Relaxed structures from a DFT study of the aqueous cleavage of the Si-N bond of SiF2-NH in the ring SiF2NH(SiH2NH)2 (a cluster model of silicon nitride) by acid hydrolysis with H3O⁺; 3 further explicit waters

They can include metastable forms and fragments. Learned potentials proposed many of the starting structures.

An intermediate (2 F, 16 H, 3 N, 4 O and 3 Si atoms, charge +1, singlet), relaxed in B3LYP-D4 in a continuum of water:
28
pbc="F F F"
F -0.792 0.917 1.502
Si -0.807 0.615 -0.175
F -0.691 0.163 -1.84
N -2.459 0.108 -0.178
Si -3 -1.075 -1.271
N -1.763 -2.497 -1.158
Si 0.051 -2.253 -0.975
N 0.333 -0.846 0.101
O 2.847 0.03 -0.394
O 1.143 2.351 2.89
O 3.152 2.311 1.022
O -0.168 2.089 -0.547
H 3.993 2.36 1.501
H -4.251 -1.696 -0.804
H -3.025 -0.75 -2.701
H -2.074 -3.087 -0.367
H 0.516 -3.456 -0.271
H 0.634 -2.051 -2.3
H 0.404 1.867 2.472
H 2.948 0.275 -1.327
H -1.907 -3.108 -1.982
H 0.339 -1.119 1.093
H 0.793 3.238 3.066
H 2.451 2.358 1.719
H 2.989 0.874 0.115
H -0.017 2.683 0.202
H 1.337 -0.5 -0.091
H -2.978 0.196 0.696

An intermediate (2 F, 16 H, 3 N, 4 O and 3 Si atoms, charge +1, singlet), relaxed in B3LYP-D4 in a continuum of water:
28
pbc="F F F"
F 0.591 0.011 -0.823
Si 0.947 0.971 0.577
F 1.143 1.824 2.013
N -0.796 0.51 1.089
Si -1.965 0.349 -0.262
N -1.677 1.721 -1.453
Si 0.036 2.394 -1.873
N 0.927 2.377 -0.426
O 2.591 -2.566 -0.163
O 0.021 -3.453 0.078
O -0.628 -1.945 2.226
O 2.207 -0.057 0.905
H -0.756 -0.448 1.578
H -3.307 0.61 0.277
H -1.827 -0.927 -0.961
H -2.134 1.449 -2.342
H 0.48 1.54 -2.98
H -0.253 3.774 -2.3
H 1.093 3.278 0.024
H 2.918 -2.473 -1.07
H -2.24 2.528 -1.133
H 0.952 -3.157 -0.089
H -0.488 -3.123 -0.679
H -0.432 -2.553 1.462
H -1.458 -2.266 2.611
H 2.692 0.119 1.725
H 2.498 -1.644 0.174
H -1.136 1.155 1.815

The reactants' complex (2 F, 16 H, 3 N, 4 O and 3 Si atoms, charge +1, singlet), relaxed in B3LYP-D4 in a continuum of water:
28
pbc="F F F"
F 2.512 -0.805 -1.165
Si 2.207 0.553 -0.374
F 3.655 1.255 -0.395
N 1.137 1.663 -1.078
Si -0.558 1.889 -0.839
N -0.946 1.345 0.88
Si 0.487 1.134 2.026
N 1.66 0.202 1.192
O 0.428 -1.515 -3.486
O -0.143 -2.654 1.251
O -2.377 -1.025 1.589
O -0.45 -0.877 -0.915
H -3.098 -1.323 1.011
H -1.51 1.265 -1.761
H -0.784 3.348 -0.789
H -1.488 0.448 0.894
H 0.902 2.522 2.287
H -0.015 0.424 3.21
H 1.889 -0.709 1.595
H 1.222 -0.992 -3.679
H -1.59 2.037 1.296
H -0.213 -1.239 -4.16
H -0.974 -2.197 1.51
H -0.395 -3.58 1.124
H -2.796 -0.863 2.449
H -0.134 -1.154 -1.802
H -0.207 -1.592 -0.293
H 1.581 2.438 -1.577

A reactant or product on its own (2 F, 9 H, 3 N, 1 O and 3 Si atoms, singlet), relaxed in B3LYP-D4 in a continuum of water:
18
pbc="F F F"
N -1.658 0.112 -1.415
Si -2.008 -0.653 0.21
N -0.9 -0.061 1.358
Si 0.746 -0.565 1.614
N 1.912 0.403 0.784
Si 2.014 0.644 -0.904
O 0.913 -0.102 -1.73
F 3.524 0.264 -1.38
F 2.047 2.252 -1.169
H -2.147 -0.345 -2.195
H -0.571 0.048 -1.606
H -1.81 -2.09 -0.047
H -3.398 -0.287 0.537
H -1.174 0.805 1.83
H 1.073 -0.474 3.054
H 0.776 -1.966 1.136
H 2.573 0.909 1.375
H -1.912 1.108 -1.452
